Relaxed structures from a DFT study of a neutral Se atom on As's site in clean GaAs(001)-c(4×4)β

They can include metastable forms and reference structures, such as a clean host or a free molecule. Learned potentials proposed many of the starting structures, and made any amorphous part.

A slab (As61Ga48H12Se), relaxed in r2SCAN+rVV10 with the first 28 atoms held:
122
Lattice="11.2954 0 0 0 11.2954 0 0 0 32.5" pbc="T T F"
H 3.413 0.589 6
H 9.061 0.589 6
H 5.058 2.235 6
H 10.706 2.235 6
H 0.589 3.413 6
H 6.237 3.413 6
H 3.413 6.237 6
H 9.061 6.237 6
H 5.058 7.882 6
H 10.706 7.882 6
H 0.589 9.061 6
H 6.237 9.061 6
As 4.236 1.412 6.994
As 9.883 1.412 6.994
As 1.412 4.236 6.994
As 7.06 4.236 6.994
As 4.236 7.06 6.994
As 9.883 7.06 6.994
As 1.412 9.883 6.994
As 7.06 9.883 6.994
Ga 0 0 8.406
Ga 5.648 0 8.406
Ga 2.824 2.824 8.406
Ga 8.472 2.824 8.406
Ga 0 5.648 8.406
Ga 5.648 5.648 8.406
Ga 2.824 8.472 8.406
Ga 8.472 8.472 8.406
As 1.423 1.373 9.815
As 7.071 1.373 9.819
As 4.197 4.246 9.822
As 9.845 4.246 9.814
As 1.423 7.021 9.819
As 7.07 7.021 9.814
As 4.196 9.895 9.814
As 9.845 9.894 9.821
Ga 5.611 2.784 11.203
Ga 11.258 2.786 11.193
Ga 5.609 8.434 11.19
Ga 11.258 8.433 11.203
Ga 2.748 5.574 11.269
Ga 8.397 5.572 11.257
Ga 2.75 11.221 11.259
Ga 8.397 11.222 11.269
As 4.189 1.361 12.621
As 9.842 1.372 12.62
As 4.193 7.022 12.619
As 9.834 7.009 12.619
As 1.339 4.167 12.665
As 7 4.171 12.663
As 1.35 9.82 12.665
As 6.987 9.812 12.662
Ga 2.775 2.758 14.05
Ga 5.592 5.609 14.045
Ga 8.42 8.403 14.049
Ga 8.436 2.77 14.058
Ga 11.222 5.596 14.057
Ga 2.787 8.419 14.058
Ga 5.579 11.239 14.057
Ga 11.24 11.257 14.052
As 7.012 1.351 15.445
As 4.183 4.189 15.44
As 1.358 7.005 15.445
As 9.824 9.831 15.441
As 1.364 1.357 15.476
As 9.827 4.186 15.497
As 7.008 7.001 15.477
As 4.18 9.833 15.497
Ga 5.597 2.77 16.837
Ga 2.764 5.591 16.846
Ga 11.242 8.424 16.845
Ga 11.256 2.769 16.904
Ga 8.402 5.595 16.913
Ga 5.601 8.408 16.904
Ga 2.764 11.25 16.912
Ga 8.418 11.236 16.854
As 9.828 1.325 18.282
As 4.195 1.402 18.285
As 6.978 4.15 18.295
As 1.4 4.192 18.292
As 4.152 6.98 18.288
As 9.849 7.027 18.284
As 1.323 9.825 18.288
As 7.025 9.846 18.292
Ga 8.418 2.74 19.682
Ga 2.802 2.799 19.748
Ga 5.512 5.514 19.701
Ga 11.271 5.607 19.677
Ga 2.743 8.415 19.682
Ga 8.466 8.463 19.702
Ga 11.233 11.235 19.738
Ga 5.605 11.274 19.676
As 9.912 4.111 21.023
As 6.983 6.981 20.954
As 4.109 9.914 21.023
As 1.372 1.371 21.083
As 7.019 1.348 21.152
As 1.349 7.018 21.153
As 9.842 9.842 21.233
As 4.168 4.168 21.299
Ga 8.424 5.542 22.245
Ga 5.544 8.427 22.241
Ga 8.536 0.114 22.64
Ga 11.286 2.747 22.553
Ga 0.115 8.535 22.64
Ga 2.745 11.285 22.555
Ga 5.522 2.563 22.666
Ga 2.563 5.52 22.667
As 7.243 4.119 23.814
As 9.719 6.904 23.776
As 4.121 7.245 23.81
As 6.904 9.721 23.776
As 10.072 1.312 24.131
As 1.312 10.07 24.133
As 4.056 1.3 24.164
As 1.3 4.056 24.166
Se 6.134 6.141 24.986
As 7.919 7.922 25.206
As 8.956 3.226 25.293
As 10.686 5.153 25.283
As 3.228 8.955 25.293
As 5.153 10.687 25.283

A slab (As61Ga48H12Se, net moment 1 μB), relaxed in r2SCAN+rVV10 with the first 28 atoms held:
122
Lattice="11.2954 0 0 0 11.2954 0 0 0 32.5" pbc="T T F"
H 3.413 0.589 6
H 9.061 0.589 6
H 5.058 2.235 6
H 10.706 2.235 6
H 0.589 3.413 6
H 6.237 3.413 6
H 3.413 6.237 6
H 9.061 6.237 6
H 5.058 7.882 6
H 10.706 7.882 6
H 0.589 9.061 6
H 6.237 9.061 6
As 4.236 1.412 6.994
As 9.883 1.412 6.994
As 1.412 4.236 6.994
As 7.06 4.236 6.994
As 4.236 7.06 6.994
As 9.883 7.06 6.994
As 1.412 9.883 6.994
As 7.06 9.883 6.994
Ga 0 0 8.406
Ga 5.648 0 8.406
Ga 2.824 2.824 8.406
Ga 8.472 2.824 8.406
Ga 0 5.648 8.406
Ga 5.648 5.648 8.406
Ga 2.824 8.472 8.406
Ga 8.472 8.472 8.406
As 1.423 1.373 9.816
As 7.071 1.373 9.819
As 4.197 4.246 9.822
As 9.845 4.247 9.814
As 1.423 7.021 9.819
As 7.07 7.021 9.814
As 4.197 9.895 9.814
As 9.845 9.894 9.821
Ga 5.611 2.783 11.201
Ga 11.257 2.787 11.193
Ga 5.609 8.434 11.191
Ga 11.259 8.433 11.202
Ga 2.748 5.574 11.269
Ga 8.396 5.572 11.258
Ga 2.75 11.221 11.26
Ga 8.397 11.223 11.269
As 4.189 1.361 12.621
As 9.842 1.373 12.621
As 4.194 7.02 12.62
As 9.834 7.01 12.618
As 1.339 4.168 12.665
As 6.998 4.17 12.663
As 1.351 9.819 12.665
As 6.987 9.813 12.662
Ga 2.775 2.758 14.049
Ga 5.59 5.605 14.048
Ga 8.421 8.405 14.048
Ga 8.435 2.771 14.059
Ga 11.222 5.597 14.057
Ga 2.788 8.418 14.058
Ga 5.579 11.239 14.057
Ga 11.24 11.256 14.052
As 7.011 1.352 15.446
As 4.176 4.189 15.445
As 1.357 7.006 15.446
As 9.825 9.832 15.444
As 1.366 1.356 15.474
As 9.826 4.188 15.496
As 7.012 6.999 15.473
As 4.181 9.832 15.496
Ga 5.593 2.769 16.839
Ga 11.247 8.428 16.848
Ga 11.256 2.768 16.898
Ga 2.753 5.588 16.854
Ga 8.409 5.603 16.914
Ga 5.603 8.401 16.897
Ga 2.763 11.247 16.911
Ga 8.419 11.239 16.856
As 9.833 1.33 18.281
As 4.191 1.396 18.287
As 1.382 4.19 18.303
As 6.975 4.16 18.285
As 4.146 6.984 18.282
As 9.862 7.03 18.293
As 1.324 9.829 18.295
As 7.032 9.832 18.283
Ga 2.787 2.79 19.745
Ga 8.42 2.756 19.664
Ga 5.507 5.521 19.69
Ga 11.265 5.607 19.708
Ga 2.737 8.411 19.689
Ga 8.487 8.473 19.708
Ga 5.599 11.245 19.659
Ga 11.232 11.239 19.747
As 6.981 6.994 20.935
As 4.107 9.904 21.027
As 7.04 1.323 21.09
As 1.362 1.375 21.103
As 9.875 4.127 21.051
As 1.369 7.006 21.176
As 4.162 4.165 21.276
As 9.861 9.845 21.254
Ga 5.572 8.445 22.241
Ga 8.388 5.572 22.27
Ga 8.534 0.136 22.629
Ga 5.526 2.52 22.553
Ga 11.283 2.78 22.56
Ga 2.747 11.277 22.564
Ga 2.604 5.522 22.696
Ga 0.126 8.511 22.67
As 6.915 9.797 23.735
Se 7.034 4.214 23.797
As 9.657 6.95 23.81
As 4.281 7.185 23.849
As 4.08 1.334 24.126
As 10.01 1.394 24.127
As 1.269 4.098 24.191
As 1.375 10.017 24.157
As 8.842 3.25 25.199
As 10.606 5.164 25.267
As 7.884 8.115 25.267
As 3.303 8.938 25.276
As 5.18 10.728 25.251
As 5.974 6.593 25.524

A slab (As61Ga48H12Se), relaxed in r2SCAN+rVV10 with the first 28 atoms held:
122
Lattice="11.2954 0 0 0 11.2954 0 0 0 32.5" pbc="T T F"
H 3.413 0.589 6
H 9.061 0.589 6
H 5.058 2.235 6
H 10.706 2.235 6
H 0.589 3.413 6
H 6.237 3.413 6
H 3.413 6.237 6
H 9.061 6.237 6
H 5.058 7.882 6
H 10.706 7.882 6
H 0.589 9.061 6
H 6.237 9.061 6
As 4.236 1.412 6.994
As 9.883 1.412 6.994
As 1.412 4.236 6.994
As 7.06 4.236 6.994
As 4.236 7.06 6.994
As 9.883 7.06 6.994
As 1.412 9.883 6.994
As 7.06 9.883 6.994
Ga 0 0 8.406
Ga 5.648 0 8.406
Ga 2.824 2.824 8.406
Ga 8.472 2.824 8.406
Ga 0 5.648 8.406
Ga 5.648 5.648 8.406
Ga 2.824 8.472 8.406
Ga 8.472 8.472 8.406
As 1.423 1.373 9.815
As 7.07 1.373 9.82
As 4.197 4.247 9.82
As 9.845 4.246 9.815
As 1.423 7.021 9.82
As 7.071 7.021 9.813
As 4.197 9.895 9.815
As 9.845 9.894 9.821
Ga 5.609 2.786 11.202
Ga 11.258 2.785 11.193
Ga 5.611 8.433 11.19
Ga 11.258 8.433 11.202
Ga 2.748 5.573 11.269
Ga 8.397 5.573 11.257
Ga 2.749 11.221 11.26
Ga 8.396 11.221 11.269
As 4.186 1.364 12.621
As 9.842 1.372 12.621
As 4.197 7.019 12.618
As 9.834 7.01 12.619
As 1.34 4.165 12.665
As 6.997 4.174 12.662
As 1.351 9.82 12.665
As 6.988 9.811 12.663
Ga 2.772 2.757 14.056
Ga 8.433 2.773 14.054
Ga 5.593 5.609 14.052
Ga 11.223 5.595 14.054
Ga 2.79 8.416 14.053
Ga 8.422 8.403 14.053
Ga 5.579 11.242 14.052
Ga 11.239 11.255 14.053
As 7.012 1.353 15.439
As 4.181 4.188 15.447
As 1.363 7.002 15.439
As 9.828 9.83 15.447
As 1.358 1.355 15.482
As 9.824 4.187 15.491
As 7.01 7.002 15.483
As 4.178 9.836 15.488
Ga 5.595 2.763 16.839
Ga 11.255 8.42 16.844
Ga 11.242 2.768 16.903
Ga 2.76 5.589 16.852
Ga 8.411 5.596 16.916
Ga 5.604 8.423 16.898
Ga 2.756 11.237 16.911
Ga 8.42 11.244 16.851
As 9.822 1.325 18.293
As 4.189 1.382 18.279
As 6.986 4.141 18.287
As 1.382 4.187 18.291
As 4.146 7.006 18.273
As 9.867 7.027 18.285
As 1.322 9.818 18.303
As 7.03 9.86 18.29
Ga 5.525 5.543 19.65
Ga 8.411 2.735 19.701
Ga 2.773 2.764 19.722
Ga 11.27 5.602 19.699
Ga 2.739 8.41 19.709
Ga 8.503 8.494 19.688
Ga 5.6 11.269 19.686
Ga 11.222 11.225 19.752
As 7.025 6.993 20.89
As 9.906 4.101 21.041
As 1.359 1.349 21.107
As 4.136 9.891 21.052
As 6.995 1.346 21.175
As 4.13 4.202 21.187
As 1.35 7.011 21.18
As 9.842 9.854 21.276
Ga 8.446 5.587 22.23
Ga 5.607 8.394 22.224
Ga 5.493 2.696 22.558
Ga 11.266 2.728 22.582
Ga 2.718 11.226 22.562
Ga 8.495 0.115 22.69
Ga 2.569 5.468 22.653
Ga 0.125 8.525 22.688
As 4.321 7.017 23.74
As 7.095 4.286 23.766
As 9.742 6.893 23.801
As 6.918 9.652 23.82
Se 4.035 1.426 24.017
As 9.962 1.391 24.176
As 1.337 3.994 24.171
As 1.442 9.957 24.209
As 6.095 6.065 25.214
As 7.912 7.859 25.234
As 8.839 3.321 25.261
As 10.69 5.132 25.255
As 3.394 8.713 25.266
As 5.205 10.422 25.342

A slab (As61Ga48H12Se, net moment 1 μB), relaxed in r2SCAN+rVV10 with the first 28 atoms held:
122
Lattice="11.2954 0 0 0 11.2954 0 0 0 32.5" pbc="T T F"
H 3.413 0.589 6
H 9.061 0.589 6
H 5.058 2.235 6
H 10.706 2.235 6
H 0.589 3.413 6
H 6.237 3.413 6
H 3.413 6.237 6
H 9.061 6.237 6
H 5.058 7.882 6
H 10.706 7.882 6
H 0.589 9.061 6
H 6.237 9.061 6
As 4.236 1.412 6.994
As 9.883 1.412 6.994
As 1.412 4.236 6.994
As 7.06 4.236 6.994
As 4.236 7.06 6.994
As 9.883 7.06 6.994
As 1.412 9.883 6.994
As 7.06 9.883 6.994
Ga 0 0 8.406
Ga 5.648 0 8.406
Ga 2.824 2.824 8.406
Ga 8.472 2.824 8.406
Ga 0 5.648 8.406
Ga 5.648 5.648 8.406
Ga 2.824 8.472 8.406
Ga 8.472 8.472 8.406
As 1.423 1.373 9.816
As 7.07 1.373 9.819
As 4.196 4.247 9.82
As 9.845 4.246 9.815
As 1.423 7.021 9.819
As 7.071 7.021 9.814
As 4.197 9.895 9.815
As 9.845 9.895 9.821
Ga 5.61 2.786 11.201
Ga 11.257 2.786 11.194
Ga 5.61 8.433 11.191
Ga 11.259 8.433 11.202
Ga 2.748 5.573 11.269
Ga 8.397 5.573 11.257
Ga 2.75 11.221 11.26
Ga 8.396 11.222 11.269
As 4.188 1.364 12.621
As 9.841 1.372 12.621
As 4.196 7.018 12.618
As 9.834 7.01 12.618
As 1.339 4.166 12.666
As 6.997 4.174 12.662
As 1.351 9.819 12.665
As 6.988 9.812 12.664
Ga 2.773 2.756 14.054
Ga 8.432 2.773 14.055
Ga 5.592 5.608 14.051
Ga 11.222 5.597 14.056
Ga 2.79 8.415 14.055
Ga 8.423 8.404 14.052
Ga 5.58 11.243 14.055
Ga 11.24 11.255 14.05
As 7.013 1.354 15.445
As 4.181 4.186 15.446
As 1.361 7.003 15.444
As 9.83 9.83 15.446
As 1.36 1.354 15.478
As 9.822 4.188 15.492
As 7.01 7.002 15.479
As 4.178 9.836 15.489
Ga 5.591 2.762 16.844
Ga 11.255 8.424 16.85
Ga 11.244 2.768 16.898
Ga 2.759 5.584 16.852
Ga 8.407 5.598 16.915
Ga 5.606 8.423 16.895
Ga 2.754 11.236 16.911
Ga 8.427 11.245 16.853
As 9.834 1.323 18.295
As 4.184 1.378 18.283
As 6.982 4.145 18.288
As 1.383 4.18 18.291
As 4.144 7.006 18.267
As 9.864 7.03 18.286
As 1.321 9.824 18.312
As 7.036 9.858 18.287
Ga 5.516 5.546 19.649
Ga 8.415 2.734 19.689
Ga 2.764 2.753 19.732
Ga 11.27 5.601 19.69
Ga 2.744 8.411 19.705
Ga 8.505 8.498 19.692
Ga 5.603 11.263 19.682
Ga 11.231 11.237 19.773
As 7.015 7.002 20.886
As 9.908 4.1 21.033
As 4.143 9.884 21.052
As 1.373 1.342 21.153
As 6.997 1.35 21.156
As 4.12 4.199 21.181
As 1.348 7.011 21.168
As 9.84 9.864 21.289
Ga 8.437 5.585 22.206
Ga 5.608 8.395 22.241
Ga 5.477 2.678 22.536
Ga 11.253 2.738 22.598
Ga 2.548 5.457 22.644
Ga 2.777 11.227 22.601
Ga 8.477 0.129 22.693
Ga 0.145 8.537 22.677
As 7.079 4.283 23.732
As 4.321 6.973 23.722
As 9.728 6.914 23.762
As 6.916 9.633 23.858
Se 4.144 1.372 24.024
As 9.924 1.418 24.191
As 1.284 4.04 24.196
As 1.498 9.908 24.22
As 6.095 6.033 25.197
As 7.922 7.837 25.228
As 8.8 3.345 25.26
As 10.643 5.17 25.261
As 3.372 8.598 25.298
As 5.228 10.213 25.53

A slab (As61Ga48H12Se), relaxed in r2SCAN+rVV10 with the first 28 atoms held:
122
Lattice="11.2954 0 0 0 11.2954 0 0 0 32.5" pbc="T T F"
H 3.413 0.589 6
H 9.061 0.589 6
H 5.058 2.235 6
H 10.706 2.235 6
H 0.589 3.413 6
H 6.237 3.413 6
H 3.413 6.237 6
H 9.061 6.237 6
H 5.058 7.882 6
H 10.706 7.882 6
H 0.589 9.061 6
H 6.237 9.061 6
As 4.236 1.412 6.994
As 9.883 1.412 6.994
As 1.412 4.236 6.994
As 7.06 4.236 6.994
As 4.236 7.06 6.994
As 9.883 7.06 6.994
As 1.412 9.883 6.994
As 7.06 9.883 6.994
Ga 0 0 8.406
Ga 5.648 0 8.406
Ga 2.824 2.824 8.406
Ga 8.472 2.824 8.406
Ga 0 5.648 8.406
Ga 5.648 5.648 8.406
Ga 2.824 8.472 8.406
Ga 8.472 8.472 8.406
As 1.422 1.373 9.815
As 7.07 1.373 9.82
As 4.197 4.246 9.821
As 9.845 4.246 9.814
As 1.423 7.02 9.819
As 7.07 7.021 9.815
As 4.196 9.895 9.814
As 9.845 9.894 9.821
Ga 5.609 2.784 11.202
Ga 11.257 2.785 11.193
Ga 5.608 8.434 11.191
Ga 11.258 8.433 11.202
Ga 2.747 5.572 11.269
Ga 8.397 5.572 11.257
Ga 2.748 11.221 11.26
Ga 8.396 11.222 11.269
As 4.186 1.362 12.622
As 9.842 1.371 12.622
As 4.193 7.02 12.618
As 9.835 7.008 12.618
As 1.339 4.164 12.666
As 6.999 4.171 12.662
As 1.349 9.82 12.666
As 6.986 9.813 12.663
Ga 5.591 5.607 14.046
Ga 8.422 8.404 14.046
Ga 2.772 2.755 14.055
Ga 8.434 2.77 14.057
Ga 11.224 5.594 14.057
Ga 2.787 8.417 14.057
Ga 5.577 11.242 14.057
Ga 11.24 11.256 14.055
As 7.008 1.355 15.446
As 4.182 4.188 15.443
As 1.361 7.002 15.446
As 9.822 9.829 15.443
As 1.361 1.354 15.482
As 9.825 4.186 15.494
As 7.009 7.002 15.474
As 4.179 9.832 15.494
Ga 5.592 2.77 16.845
Ga 11.245 8.422 16.845
Ga 11.247 2.768 16.906
Ga 2.764 5.587 16.851
Ga 8.404 5.599 16.907
Ga 5.605 8.41 16.896
Ga 2.762 11.241 16.915
Ga 8.415 11.239 16.852
As 9.816 1.324 18.282
As 4.196 1.39 18.284
As 1.389 4.193 18.289
As 6.995 4.151 18.299
As 4.152 6.999 18.289
As 9.858 7.013 18.292
As 1.323 9.813 18.291
As 7.01 9.856 18.297
Ga 8.408 2.722 19.705
Ga 2.789 2.786 19.73
Ga 5.466 5.471 19.662
Ga 11.283 5.603 19.705
Ga 2.728 8.403 19.708
Ga 8.541 8.54 19.662
Ga 11.219 11.221 19.73
Ga 5.602 11.283 19.708
Se 7.003 7.005 20.948
As 9.913 4.096 21.025
As 4.099 9.908 21.027
As 1.355 1.357 21.055
As 7.007 1.354 21.182
As 1.358 7.001 21.182
As 4.158 4.159 21.267
As 9.849 9.851 21.268
Ga 8.494 5.515 22.317
Ga 5.516 8.495 22.333
Ga 11.294 2.715 22.562
Ga 2.713 11.292 22.556
Ga 8.504 0.109 22.684
Ga 5.502 2.599 22.676
Ga 2.603 5.502 22.684
Ga 0.114 8.505 22.677
As 7.099 4.268 23.827
As 9.741 6.908 23.829
As 4.277 7.09 23.842
As 6.917 9.734 23.846
As 10.036 1.339 24.143
As 3.968 1.377 24.136
As 1.377 3.969 24.145
As 1.337 10.037 24.138
As 8.91 3.275 25.239
As 10.733 5.094 25.236
As 6.119 6.091 25.236
As 7.912 7.883 25.233
As 3.272 8.914 25.236
As 5.092 10.74 25.237

A slab (As61Ga48H12Se), relaxed in r2SCAN+rVV10 with the first 28 atoms held:
122
Lattice="11.2954 0 0 0 11.2954 0 0 0 32.5" pbc="T T F"
H 3.413 0.589 6
H 9.061 0.589 6
H 5.058 2.235 6
H 10.706 2.235 6
H 0.589 3.413 6
H 6.237 3.413 6
H 3.413 6.237 6
H 9.061 6.237 6
H 5.058 7.882 6
H 10.706 7.882 6
H 0.589 9.061 6
H 6.237 9.061 6
As 4.236 1.412 6.994
As 9.883 1.412 6.994
As 1.412 4.236 6.994
As 7.06 4.236 6.994
As 4.236 7.06 6.994
As 9.883 7.06 6.994
As 1.412 9.883 6.994
As 7.06 9.883 6.994
Ga 0 0 8.406
Ga 5.648 0 8.406
Ga 2.824 2.824 8.406
Ga 8.472 2.824 8.406
Ga 0 5.648 8.406
Ga 5.648 5.648 8.406
Ga 2.824 8.472 8.406
Ga 8.472 8.472 8.406
As 1.423 1.373 9.814
As 7.071 1.373 9.82
As 4.197 4.246 9.822
As 9.845 4.246 9.814
As 1.423 7.021 9.82
As 7.071 7.021 9.813
As 4.197 9.895 9.814
As 9.845 9.894 9.821
Ga 5.61 2.785 11.203
Ga 11.258 2.785 11.192
Ga 5.61 8.434 11.19
Ga 11.258 8.433 11.204
Ga 2.749 5.574 11.27
Ga 8.397 5.574 11.257
Ga 2.749 11.221 11.259
Ga 8.397 11.221 11.27
As 4.186 1.361 12.621
As 9.844 1.371 12.621
As 4.196 7.021 12.618
As 9.832 7.01 12.62
As 1.34 4.164 12.664
As 7 4.174 12.663
As 1.349 9.822 12.665
As 6.988 9.81 12.663
Ga 5.595 5.613 14.049
Ga 2.771 2.755 14.053
Ga 8.437 2.772 14.054
Ga 11.223 5.594 14.053
Ga 2.789 8.42 14.054
Ga 8.421 8.404 14.054
Ga 5.578 11.239 14.053
Ga 11.238 11.255 14.057
As 7.013 1.351 15.436
As 4.182 4.189 15.439
As 1.359 7.006 15.436
As 9.824 9.831 15.449
As 1.362 1.355 15.484
As 9.828 4.185 15.494
As 7.01 7.003 15.486
As 4.179 9.834 15.494
Ga 5.599 2.768 16.827
Ga 2.762 5.592 16.837
Ga 11.248 8.418 16.847
Ga 11.244 2.763 16.909
Ga 8.416 5.599 16.916
Ga 5.606 8.422 16.907
Ga 2.758 11.238 16.917
Ga 8.413 11.242 16.856
As 9.816 1.325 18.291
As 4.215 1.384 18.279
As 6.997 4.129 18.287
As 1.381 4.212 18.287
As 4.132 7 18.28
As 9.862 7.025 18.292
As 1.322 9.813 18.297
As 7.023 9.859 18.3
Ga 5.583 5.586 19.622
Ga 2.741 2.737 19.67
Ga 8.422 2.735 19.719
Ga 11.262 5.604 19.716
Ga 2.737 8.419 19.718
Ga 8.483 8.48 19.698
Ga 11.214 11.216 19.739
Ga 5.602 11.267 19.715
As 7.008 7.005 20.955
As 1.357 1.354 21.073
As 9.901 4.112 21.057
As 4.111 9.903 21.054
As 7.009 1.353 21.183
Se 4.17 4.17 21.226
As 1.353 7.008 21.182
As 9.839 9.837 21.256
Ga 8.437 5.575 22.275
Ga 5.579 8.441 22.267
Ga 11.284 2.725 22.56
Ga 2.726 11.281 22.562
Ga 8.507 0.087 22.693
Ga 0.086 8.504 22.696
Ga 5.577 2.554 22.768
Ga 2.554 5.57 22.761
As 7.119 4.284 23.838
As 9.729 6.885 23.842
As 4.283 7.122 23.824
As 6.884 9.731 23.838
As 10.045 1.331 24.142
As 1.333 10.041 24.145
As 3.944 1.39 24.158
As 1.393 3.942 24.157
As 8.921 3.261 25.248
As 6.087 6.104 25.239
As 7.884 7.895 25.237
As 3.262 8.911 25.247
As 10.73 5.084 25.253
As 5.083 10.723 25.252

A slab (As61Ga48H12Se), relaxed in r2SCAN+rVV10 with the first 28 atoms held:
122
Lattice="11.2954 0 0 0 11.2954 0 0 0 32.5" pbc="T T F"
H 3.413 0.589 6
H 9.061 0.589 6
H 5.058 2.235 6
H 10.706 2.235 6
H 0.589 3.413 6
H 6.237 3.413 6
H 3.413 6.237 6
H 9.061 6.237 6
H 5.058 7.882 6
H 10.706 7.882 6
H 0.589 9.061 6
H 6.237 9.061 6
As 4.236 1.412 6.994
As 9.883 1.412 6.994
As 1.412 4.236 6.994
As 7.06 4.236 6.994
As 4.236 7.06 6.994
As 9.883 7.06 6.994
As 1.412 9.883 6.994
As 7.06 9.883 6.994
Ga 0 0 8.406
Ga 5.648 0 8.406
Ga 2.824 2.824 8.406
Ga 8.472 2.824 8.406
Ga 0 5.648 8.406
Ga 5.648 5.648 8.406
Ga 2.824 8.472 8.406
Ga 8.472 8.472 8.406
As 1.423 1.373 9.814
As 7.07 1.373 9.82
As 4.197 4.246 9.821
As 9.845 4.246 9.816
As 1.423 7.021 9.82
As 7.071 7.021 9.813
As 4.197 9.895 9.815
As 9.845 9.894 9.821
Ga 5.609 2.785 11.203
Ga 11.259 2.785 11.192
Ga 5.61 8.433 11.191
Ga 11.258 8.434 11.202
Ga 2.749 5.574 11.269
Ga 8.396 5.574 11.258
Ga 2.749 11.221 11.26
Ga 8.396 11.221 11.269
As 4.187 1.362 12.622
As 9.844 1.37 12.62
As 4.196 7.02 12.619
As 9.833 7.012 12.619
As 1.342 4.164 12.664
As 6.996 4.175 12.663
As 1.35 9.821 12.666
As 6.988 9.811 12.663
Ga 8.434 2.77 14.049
Ga 11.226 5.596 14.049
Ga 2.775 2.757 14.056
Ga 5.59 5.609 14.054
Ga 2.791 8.419 14.055
Ga 8.42 8.405 14.054
Ga 5.577 11.239 14.055
Ga 11.239 11.255 14.056
As 7.011 1.355 15.436
As 1.362 7.002 15.436
As 1.364 1.353 15.482
As 4.18 4.189 15.452
As 9.827 4.185 15.484
As 7.009 7.004 15.483
As 4.18 9.832 15.494
As 9.824 9.832 15.451
Ga 5.598 2.762 16.841
Ga 11.255 8.419 16.841
Ga 11.246 2.77 16.895
Ga 2.76 5.596 16.854
Ga 8.413 5.592 16.904
Ga 5.601 8.415 16.909
Ga 2.764 11.241 16.917
Ga 8.408 11.245 16.854
As 9.83 1.328 18.288
As 4.198 1.391 18.285
As 1.388 4.18 18.295
As 6.982 4.162 18.29
As 4.151 6.989 18.287
As 9.848 7.029 18.283
As 1.324 9.813 18.292
As 7.022 9.859 18.294
Ga 8.352 2.686 19.662
Ga 2.809 2.795 19.74
Ga 5.516 5.528 19.697
Ga 0.027 5.661 19.662
Ga 2.743 8.41 19.702
Ga 8.485 8.492 19.698
Ga 11.213 11.204 19.74
Ga 5.598 11.271 19.702
As 7.002 7.009 20.915
As 1.376 1.338 21.036
Se 9.894 4.116 21.039
As 4.116 9.895 21.043
As 7.004 1.348 21.196
As 1.368 7.006 21.196
As 4.176 4.166 21.257
As 9.845 9.834 21.257
Ga 8.383 5.625 22.307
Ga 5.581 8.431 22.264
Ga 0.098 2.618 22.644
Ga 2.735 11.274 22.559
Ga 8.501 0.075 22.682
Ga 5.5 2.607 22.684
Ga 2.639 5.508 22.682
Ga 0.108 8.511 22.684
As 7.127 4.247 23.83
As 9.764 6.883 23.827
As 4.28 7.121 23.823
As 6.888 9.731 23.824
As 3.974 1.37 24.143
As 1.345 10.034 24.144
As 10.017 1.319 24.158
As 1.397 3.992 24.159
As 6.112 6.104 25.207
As 7.91 7.901 25.205
As 8.922 3.275 25.254
As 10.735 5.09 25.253
As 3.282 8.911 25.252
As 5.098 10.73 25.252
